Task: estimate the r²SCAN+rVV10 result for RbSn₂Br₅ (space group I4/mcm, tetragonal) (remark: without LO-TO splitting).
Answer: top optical phonon 180 cm-1

Task: estimate the r²SCAN+rVV10 result for Li₂MgBi₂ (space group P3̄m1, trigonal).
Answer: energy of formation -0.3 eV/atom

Q: What does r²SCAN give for Na₁₂MgTe₃F₈ (space group I4̄3m, cubic)?
A: The shear modulus is 16 GPa and the Young's modulus is 43 GPa.

Q: What does r²SCAN give for BaAc₂PtO₅ (space group P4/mbm, tetragonal)?
A: The volume is 17 Å³/atom.

Q: What does isotropic Eliashberg theory in PBEsol give for PdGaGe (space group F-43m)?
A: The superconducting temperature by isotropic Eliashberg theory is 2.0 K.

Task: estimate the GGA-PBEsol result for LiNiGa₂ (space group Fm3̄m, cubic).
Answer: resistivity at 300 K of a square wire 8 nm wide 16.5 μΩ cm

Q: What does r²SCAN give for K3CuO (space group Pm-3m)?
A: The volume is 29 Å³/atom.

Task: estimate the r²SCAN, of the electrons alone, at long wavelengths result for α-RuP4 (space group P21/c).
Answer: refractive index 3.986 and birefringence 0.143

Q: What does r²SCAN+rVV10 give for Ba₂AgF₇ (space group C2/m, monoclinic)?
A: The energy of formation is -3.0 eV/atom.

Task: estimate the DFT-LDA result for Nb₂Te (space group P4/mmm, tetragonal).
Answer: density 8.40 g/cm³ and states at Fermi level 0.80 per eV per atom

Task: estimate the r²SCAN+rVV10 result for Li2AuTe2 (space group P-3m1) (remark: the magnetic order is undecided).
Answer: net moment 0.2 μB/atom

Q: What does r²SCAN give for V₂IrB₂ (space group P4/mbm, tetragonal)?
A: The density is 10.22 g/cm³, the energy above competing phases is 96 meV/atom, the cohesive energy is 6.47 eV/atom and the states at Fermi level is 0.74 per eV per atom.